Calculated properties

Q: What does rVV10 give for trigonal Nb2CSe2 in P-3m1?
A: The volume per atom is 17.8 Å³ per atom.

Q: What does PBEsol give for orthorhombic lithium pertechnetate in Cmcm (remark: doubtful: two programs disagree under PBEsol)?
A: The ΔEf is -1.76 eV atom⁻¹.

Q: What does r2SCAN give for trigonal Ge6SSeTe4 in P-3m1?
A: The ΔEf is -0.02 eV atom⁻¹.

Q: What does PBEsol give for hexagonal YAuO2 in P6_3/mmc ((0001) in-plane biaxial strain of -0.5%) (remark: doubtful: the run may have ended in a false, metastable or unconverged electronic or spin state)?
A: The static relative permittivity is 11.7.

Q: What does r2SCAN+SOC give for tetragonal Zr3W2 in I4/mmm?
A: The volume per atom is 19.8 Å³ per atom.

Q: What does mBEEF give for hexagonal LaCu2Ga in P6_3/mmc?
A: The density of states N(E) averaged over approximately EF ± 0.2 eV is 0.806 states/eV per atom.

Task: estimate the PBEsol result for TaNb2Cr2N5 in Imm2.
Answer: net magnetization 0.46 μB/atom

Task: estimate the LDA (VWN) result for monoclinic In3GaAl2As5P in Cm.
Answer: calculated minimum direct band gap 0.362 eV

Q: What does WC give for monoclinic YAlN2 in C2/m?
A: The calculated Eg is 0.97 eV.

Task: estimate the PBEsol result for MnFe14Co in Cmmm.
Answer: first-shell Mn bond distance (max.) 2.415 Å

Task: estimate the r2SCAN result for tetragonal TiAlCo2 in P4/mmm.
Answer: K0 178 GPa

Task: estimate the PBEsol result for Ba5SrLa2Zn8 in I4/mmm (remark: doubtful).
Answer: density of states N(E) averaged over approximately EF ± 0.4 eV 0.817 states/eV per atom